Crystal, System, Method, Remark, Result
reaction of the [Cu(H2O)4]⁺ cation with the CO3²⁻ dianion in water to produce [Cu(CO3)(H2O)2]⁻ plus 2 H2O, "ligand, in any protonation state: carbonate", r²SCAN-D4/SMD//B3LYP-D4 with no outer waters, the same calculation in ωB97M-V/SMD missed its lab check; the method's mean absolute error on like measurements is 8.8 log units, log10 of the binding constant at 25 °C 15.4
the aqueous equilibrium [Zn(H2O)6]²⁺ + C5H5N ⇌ [Zn(C5H5N)(H2O)5]²⁺ + H2O, "ligand, in any protonation state: pyridine", ωB97M-V/SMD//B3LYP-D4 with no outer waters, this method missed its lab check; the method's mean absolute error on like measurements is 8.1 log units, log10 of the binding constant at 25 °C 1.9; standard Gibbs energy of reaction at 25 °C -11.0 kJ/mol
aqueous ligand substitution [CoCl3(H2O)3] + Cl⁻ → [CoCl4(H2O)2]⁻ + H2O, -, DLPNO-CCSD(T)/CBS//B3LYP-D4 plus ωB97M-V/SMD solvation with no outer waters, "the same calculation in ωB97M-V/SMD missed its lab check; the method's mean absolute error on like measurements is 9.5 log units; a large T1 diagnostic; a closed shell was kept, though an open one is lower; a structure keeps a stray imaginary mode", log10 of the binding constant at 25 °C 5.5
formation of [IrCl2(H2O)4]⁺ from [IrCl(H2O)5]²⁺ and Cl⁻ in water with loss of H2O, -, PBE0-D3(BJ)/SMD//B3LYP-D4 with 12 explicit outer waters, the same calculation in ωB97M-V/SMD missed its lab check; the method's mean absolute error on like measurements is 2.2 log units, log10 of the binding constant at 25 °C 0.8
ligand exchange [Ti(H2O)6]³⁺ + F⁻ → [TiF(H2O)5]²⁺ + H2O in water, -, PBE0-D3(BJ)/SMD//B3LYP-D4 with no outer waters, the same calculation in ωB97M-V/SMD missed its lab check; the method's mean absolute error on like measurements is 8.8 log units, log10 of the binding constant at 25 °C 28.3
aqueous equilibrium [GaCl5]²⁻ + Cl⁻ ⇌ [GaCl6]³⁻, -, r²SCAN-D4/SMD//B3LYP-D4 with 12 explicit outer waters, the same calculation in ωB97M-V/SMD missed its lab check; the method's mean absolute error on like measurements is 1.9 log units; a species often fell apart among outer waters, log10 of the binding constant at 25 °C -9.6
reaction [BiCl4(H2O)2]⁻ + Cl⁻ ⇌ [BiCl5(H2O)]²⁻ + H2O in aqueous solution, -, ωB97M-V/SMD//B3LYP-D4 with 12 explicit outer waters, this method missed its lab check; the method's mean absolute error on like measurements is 1.8 log units; a species may have a lower form, log10 of the binding constant at 25 °C -1.2; standard Gibbs energy of reaction at 25 °C 6.9 kJ/mol
the aqueous equilibrium [Y(H2O)8]³⁺ + NH2OH ⇌ [Y(NH2OH)(H2O)7]³⁺ + H2O, "ligand, in any protonation state: hydroxylamine", LC-ωPBE-D3(BJ)/SMD//B3LYP-D4 with no outer waters, the same calculation in ωB97M-V/SMD missed its lab check; the method's mean absolute error on like measurements is 8.8 log units, log10 of the binding constant at 25 °C 0.8
formation of dissolved [Pd(SO4)(H2O)3] from [Pd(H2O)4]²⁺ and SO4²⁻ in water with release of H2O, "ligand, in any protonation state: sulfate", ωB97M-V/SMD//B3LYP-D4 with no outer waters, this method missed its lab check; the method's mean absolute error on like measurements is 8.1 log units, log10 of the binding constant at 25 °C 15.4; standard Gibbs energy of reaction at 25 °C -87.9 kJ/mol
aqueous ligand substitution [PbF2(H2O)] + F⁻ → [PbF3]⁻ + H2O, -, ωB97M-V/C-PCM//B3LYP-D4 with no outer waters, the same calculation in ωB97M-V/SMD missed its lab check, log10 of the binding constant at 25 °C 14.8
aqueous conversion of [Cu(C2H8N2)(H2O)]⁺ and C2H8N2 into [Cu(C2H8N2)2]⁺ and H2O, "ligand, in any protonation state: ethylenediamine", r²SCAN-D4/SMD//B3LYP-D4 with 12 explicit outer waters, the same calculation in ωB97M-V/SMD missed its lab check; the method's mean absolute error on like measurements is 1.9 log units; a structure keeps a stray imaginary mode, log10 of the binding constant at 25 °C 7.7
the aqueous equilibrium [Cu(H2O)4]⁺ + C7H6N2 ⇌ [Cu(C7H6N2)(H2O)2]⁺ + 2 H2O, "ligand, in any protonation state: benzimidazole", PBE0-D3(BJ)/SMD//B3LYP-D4 with 12 explicit outer waters, the same calculation in ωB97M-V/SMD missed its lab check; the method's mean absolute error on like measurements is 2.2 log units, log10 of the binding constant at 25 °C 5.9
the aqueous equilibrium [Ni(H2O)6]²⁺ + C2H3O2⁻ ⇌ [Ni(C2H3O2)(H2O)5]⁺ + H2O, "ligand, in any protonation state: acetate", LC-ωPBE-D3(BJ)/SMD//B3LYP-D4 with no outer waters, the same calculation in ωB97M-V/SMD missed its lab check; the method's mean absolute error on like measurements is 8.8 log units, log10 of the binding constant at 25 °C 7.8
aqueous equilibrium [LaF5]²⁻ + F⁻ ⇌ [LaF6]³⁻, -, ωB97M-V/C-PCM//B3LYP-D4 with no outer waters, the same calculation in ωB97M-V/SMD missed its lab check, log10 of the binding constant at 25 °C 9.5
reaction of the [Al(C6H4O2)(H2O)4]⁺ cation with the C6H4O2²⁻ dianion in water to produce [Al(C6H4O2)2(H2O)2]⁻ plus 2 H2O, "ligand, in any protonation state: catecholate", r²SCAN-D4/SMD//B3LYP-D4 with no outer waters, the same calculation in ωB97M-V/SMD missed its lab check; the method's mean absolute error on like measurements is 8.8 log units, log10 of the binding constant at 25 °C 32.0
displacement of 2 H2O from [Ni(C2H7NO)(H2O)4]²⁺(aq) by C2H7NO(aq) to form [Ni(C2H7NO)2(H2O)2]²⁺(aq), "ligand, in any protonation state: ethanolamine", r²SCAN-D4/SMD//B3LYP-D4 with no outer waters, the same calculation in ωB97M-V/SMD missed its lab check; the method's mean absolute error on like measurements is 8.8 log units, log10 of the binding constant at 25 °C 6.3
the aqueous equilibrium [In(H2O)6]³⁺ + C4H5NO4²⁻ ⇌ [In(C4H5NO4)(H2O)4]⁺ + 2 H2O, "ligand, in any protonation state: iminodiacetate", LC-ωPBE-D3(BJ)/SMD//B3LYP-D4 with no outer waters, the same calculation in ωB97M-V/SMD missed its lab check; the method's mean absolute error on like measurements is 8.8 log units, log10 of the binding constant at 25 °C 28.8
displacement of 2 H2O from [Sn(H2O)5]²⁺(aq) by NO3⁻(aq) to form [Sn(NO3)(H2O)3]⁺(aq), "ligand, in any protonation state: nitrate", ωB97M-V/SMD//B3LYP-D4 with 12 explicit outer waters, this method missed its lab check; the method's mean absolute error on like measurements is 1.8 log units, log10 of the binding constant at 25 °C -1.2; standard Gibbs energy of reaction at 25 °C 7.0 kJ/mol
formation of [ZnCl(H2O)5]⁺ from [Zn(H2O)6]²⁺ and Cl⁻ in water with loss of H2O, -, ωB97M-V/SMD//B3LYP-D4 with 12 explicit outer waters plus a DLPNO-CCSD(T) correction found without them, the same calculation in ωB97M-V/SMD missed its lab check; the method's mean absolute error on like measurements is 2.3 log units, log10 of the binding constant at 25 °C 1.2
aqueous equilibrium [MnCl3(H2O)2]⁻ + Cl⁻ ⇌ [MnCl4]²⁻ + 2 H2O, -, ωB97M-V/SMD//B3LYP-D4 with no outer waters, this method missed its lab check; the method's mean absolute error on like measurements is 8.1 log units, log10 of the binding constant at 25 °C 5.8; standard Gibbs energy of reaction at 25 °C -33.4 kJ/mol
aqueous-phase complex formation equilibrium [Al(H2O)6]³⁺ + C5H8NO2⁻ ⇄ [Al(C5H9NO2)(OH)(H2O)4]²⁺ + H2O, "ligand, in any protonation state: L-prolinate", r²SCAN-D4/SMD//B3LYP-D4 with no outer waters, the same calculation in ωB97M-V/SMD missed its lab check; the method's mean absolute error on like measurements is 8.8 log units, log10 of the binding constant at 25 °C 20.6
the aqueous equilibrium [Ru(H2O)6]³⁺ + NH3 ⇌ [Ru(NH3)(H2O)5]³⁺ + H2O, -, LC-ωPBE-D3(BJ)/SMD//B3LYP-D4 with no outer waters, the same calculation in ωB97M-V/SMD missed its lab check; the method's mean absolute error on like measurements is 8.8 log units, log10 of the binding constant at 25 °C 13.3
complex formation step NH3 + [Ga(H2O)6]³⁺ ⇌ [Ga(NH3)(H2O)5]³⁺ + H2O in aqueous medium, -, PBE0-D3(BJ)/SMD//B3LYP-D4 with no outer waters, the same calculation in ωB97M-V/SMD missed its lab check; the method's mean absolute error on like measurements is 8.8 log units, log10 of the binding constant at 25 °C 8.5
the aqueous equilibrium [In(H2O)6]³⁺ + NO3⁻ ⇌ [In(NO3)(H2O)5]²⁺ + H2O, "ligand, in any protonation state: nitrate", PBE0-D3(BJ)/SMD//B3LYP-D4 with no outer waters, the same calculation in ωB97M-V/SMD missed its lab check; the method's mean absolute error on like measurements is 8.8 log units, log10 of the binding constant at 25 °C 2.7